Calculated properties

bare amorphous InGaZnO4, one impact of a neutral 35 eV Ar atom, incident along the normal, on a line that passes 0.86 Å from O 2.0 Å below the top and 1.02 Å from Zn 2.0 Å below the top, slab at 0 K, depths below the host's highest atom, negative above it / r2SCAN molecular dynamics (remark: one trajectory, not a mean; a learned potential made the glass) / depth of the impinging particle after 1 fs of simulation time -1.72 angstrom / depth of the impinging particle after 6 fs of simulation time -1.07 angstrom / depth of the impinging particle after 11 fs of simulation time -0.42 angstrom / depth of the impinging particle after 16.1 fs of simulation time 0.23 angstrom / depth of the impinging particle after 21.7 fs of simulation time 0.86 angstrom / depth of the impinging particle after 24.7 fs of simulation time 1.09 angstrom
amorphous In-Zn-O with In:Zn = 2:1, O atom (of a hydroxyl; neighbours In at 2.19 Å (which has 6 O), In at 2.23 Å (5 O), In at 2.23 Å (5 O); H at 0.986 Å; 0.99 Å from the defect) at interstitial H (charge +1; as a hydroxyl; nearest metals Zn at 2.3 Å, In at 2.6 Å, In at 2.7 Å, In at 2.7 Å and In at 2.8 Å), 1 eV smearing, energy calibration from the experimental ZnO peak position / LAK with a full core hole on r2SCAN geometries (remark: such values missed their lab check; a learned potential made the glass; the structure isn't a minimum in HSE06) / O K-edge absorption threshold (taken at a cross-section of 0.25 Mb) 533.51 eV / centre of gravity of the oxygen K-edge X-ray absorption spectrum over 528–548 eV 539.69 eV / O K-edge XANES peak energy (peak 1 of 4) 535.1 eV / O K-edge NEXAFS peak energy (2nd peak out of 4) 537.2 eV / O K-edge XANES peak position (peak 3 of 4) 539.4 eV / photon energy of the 4th of 4 absorption maxima at the oxygen K edge 547.2 eV
amorphous In-Ga-O with In:Ga = 2:1, In atom (neighbours O at 2.11, 2.15, 2.21, 2.26 and 2.26 Å; H at 1.85 Å; nearest metal Ga at 3.01 Å; 1.85 Å from the defect) at an O vacancy holding one H (charge -1; as H on metal; the missing O was bonded to 2 In and 1 Ga; nearest metals In at 1.9 Å, In at 2.0 Å, Ga at 2.8 Å, In at 3.4 Å and In at 3.4 Å) / r2SCAN ΔSCF (remark: not checked against measurements; a learned potential made the glass; it may ionize in a larger cell; metals trap two of the electrons, and in HSE06 such forms are almost never as stable as charge +1; includes a lasting rearrangement of the glass; without the cell's charged background, about 0.2 eV higher per unit of positive charge) / In 3d BE shift vs. mean In BE of the defect-free film -0.29 eV
breakdown of CCCC already adsorbed on Al/Ru-terminated RuAl(110) into CCC* and adsorbed C / optB88-vdW//rev-vdW-DF2 (remark: not checked against measurements) / ΔE of reaction with adsorbates at infinite separation -0.06 eV
rutile SnO2 in P42/mnm, S on O's site, charge +1, spin 1/2, about C2v symmetry, nucleus: Sn with 6 O at 2.04 to 2.08 Å, 4.85 Å from the atom with the most spin, mean of 4 alike / r2SCAN on HSE06 geometries (remark: this charge is never the stable one; the isotropic part lacks core polarization) / ¹¹⁹Sn isotropic hyperfine parameter 16.7 MHz / axial component b of the tin-119 hyperfine tensor (A∥ = A_iso + 2b) -1.31 MHz
aqueous half-reaction [VO3F]²⁻ + H2O + H⁺ + e⁻ ⇌ [VOF(OH)3]²⁻ / LC-ωPBE-D3(BJ)/SMD//B3LYP-D4 with no outer waters (remark: the same calculation in ωB97M-V/SMD missed its lab check; the method's mean absolute error on like measurements is 0.44 V) / standard-state reduction potential referenced to SHE 0.46 V
6-cation-layer CeO2(100) slab (fluorite, Fm-3m) in vacuum, with 1 adsorbed HF per face in a 29 Å² surface unit cell / HSE06 on r2SCAN+rVV10 geometries (remark: not checked against measurements; sensitive to the arrangement of H; the k-mesh can miss a band edge) / average ionization potential of the two surfaces 8.30 eV / electron affinity referenced to the mean vacuum level of the two surfaces 4.79 eV / calculated band gap Eg (counting any surface states) 3.5 eV
non-crystalline In–Ga–Zn oxide with [In]:[Ga]:[Zn] = 1:1:2, O atom (bonded to 1 Ga and 2 Zn; 2.43 Å from the defect) at interstitial H (charge +1; as a hydroxyl; nearest metals In at 2.7 Å, In at 2.8 Å, Zn at 2.9 Å, Zn at 2.9 Å and Ga at 3.1 Å) / HSE06 on r2SCAN geometries (remark: such values missed their lab check; a learned potential made the glass) / ¹⁷O C_Q -4.74 MHz
an O vacancy near the interface of SiO2 on the polar faces of 4H-SiC, 3.5 Å into the amorphous SiO2 from interface 1, the Si face, (0001), of 4H-SiC against SiO2, total charge 0, reaction: Si-Si + a free H atom → Si• + H-Si, or a bridge of H / HISS (remark: one path at one site in one model; not checked against measurements) / transition-state energy with respect to the separated neutral site and free H atom 0.42 eV
gaseous MgEt(OH), name: ethyl(hydroxo)magnesium / binary-encounter-Bethe (BEB) theory on G0W0 levels//ωB97X-D3(BJ) (remark: this method missed its lab check) / σ_max (total electron-impact ionization) 11.4 Å²
amorphous In2O3 (a-In2O3), O atom (bonded to 4 In at 2.13 to 2.51 Å), melt-quench model no. 7, without defects / LAK on r2SCAN geometries (remark: such values missed their lab check; a learned potential made the glass) / ¹⁷O C_Q 2.99 MHz
silver interstitial in amorphous Ni55W45, seeded in the largest open-volume sites and relaxed, site-averaged / RPBE on r2SCAN geometries (remark: the same calculation in r2SCAN missed its lab check; a learned potential made the glass; other atoms move most in some hops; single hops understate the barrier to diffusion) / energy barrier of the most facile single hop 1.62 eV
hydrogen-terminated germanium (111) with one Ge-H bond per top-layer atom, etch step (*Ge)SiCl3 + H2O(g) → *GeH + SiCl3(OH)(g) (H2O breaking the last Si-Ge back bond), lateral cell size: 1.25 nm² / r2SCAN+rVV10 (remark: this method missed its lab check on barriers) / ΔE‡ relative to the adsorbed reactants 1.58 eV / relative TS energy (separated reactants = 0) 1.36 eV / reverse barrier height measured from the adsorbed product state 2.16 eV / ΔE_overall (maximum of later-state minus earlier-state energy, incl. desorption) 1.58 eV
clean Si(001)-(2×1) under +3.0% biaxial strain, reaction In (adatom) + Si (top layer) → In (top layer) + Si (adatom) (an adatom's exchange into the top layer), 2.51 nm² simulation cell / r2SCAN+rVV10 (remark: not checked against measurements; a bare dimer is flat rather than buckled in some state; on this stretched face a flat dimer may be lower) / energy change of the reaction 0.65 eV
a free-standing (100) film of 6 cation layers cut from antipolar orthorhombic (Pbca) ZrO2, indexed on a 10.1 × 5.3 × 5.1 Å cell, with 1 × (O replaced by NH) on each face per 27 Å² cell / r2SCAN+rVV10 (remark: not checked against measurements; the bare film is only metastable; sensitive to the arrangement of H) / ΔIP vs. bare film (bulk VBM reference, mean of both surfaces) -0.84 eV
luzonite Ga3AlAs4 in P-43m, Sc on Ga's site, an ordered alloy / DFT (r2SCAN) / net atomic charge of Sc from Bader analysis, defect charge state 0 1.68 e